First-principles data

formula & system & theory & remark & sum of Hf atomic spin populations [electrons] & sum of N atomic spin populations [electrons] & sum of O atomic spin populations [electrons] \\
\hline
ferroelectric orthorhombic HfO2 & N_O–V_O, net charge 0, electron spin 1/2, host O sites with 3 bonds to Hf averaging 2.10 Å and 4 averaging 2.18 Å, symmetry close to C1 & DD-PBE0 on HSE06 geometries & the electron may be partly the host's own & 0.62 & 0.06 & 0.31 \\